Simulation summary

crystal & symmetry & system & functional & remark & result \\
\hline
orthorhombic CuSbSF$_2$ & Cmcm, #63 & - & DFT-HSE06 & - & volume 17.9 Å3/atom \\
W$_2$SnTeS$_3$Se$_2$ & - & sheet & DFT-r2SCAN & doubtful & electronic density of states near the Fermi level (within about 0.4 eV) 0.245 states/eV per atom; mixing energy relative to isostructural W$_2$SnS$_4$Se$_2$ and W$_2$SnTe$_4$Se$_2$ sheets -9.861 meV atom⁻¹ \\
L12 TiPt$_3$ & - & - & optB86b-vdW & - & electronic density of states near the Fermi level (within about 0.4 eV) 0.821 states/eV per atom \\
orthorhombic SeS & P2$_1$2$_1$2$_1$, #19 & - & HSE06+D3(BJ) & - & computed widest band gap in the vicinity of the Fermi level 2.091 eV; computed HOMO-LUMO gap 2.091 eV \\
monoclinic Ta$_5$Mo$_3$ & C2/m, #12 & Ti atom occupying a Ta lattice site (TiTa) (site 3 of 3), substituted fraction x = 1/15 & DFT-HSE06 & - & energy of substitution 0.30 eV \\
tetragonal Pd$_{12}$AgSn$_3$ & P4/mmm, #123 & neutral Pd-site vacancy (VPd) (site 5 of 5), relative to the pure elements, supercell of 32 atoms & DFT-HSE06 & doubtful: it includes the strain energy of another functional's geometry & E$_{form}$ 1.23 eV \\
Zr5BN4 & I4/m & Ti substituting for Zr (next to 1 B and 5 N), 1 in 15 & optB88-vdW & doubtful: it includes the strain energy of another functional's geometry & energy of substitution 0.50 eV \\
monoclinic ordered Sn$_{0.5}$Ge$_{0.5}$Te & Cm, #8 & neutral Sn-on-Ge antisite defect (SnGe) (site 3 of 4), simulation box of 48 atoms & PBE0-1/3+SOC & doubtful: the k-mesh, or the interpolation on it, may be too coarse & computed widest band gap in the vicinity of the Fermi level 1.259 eV; computed HOMO-LUMO gap 1.259 eV \\